Calculated properties

When LaNiO3 (R-3c) is calculated with PBEsol (remark: the magnetic order is undecided), the size of the spin polarisation at Fermi level is 21 % and the lead of parallel spins over the best other order is 1 meV per magnetic atom.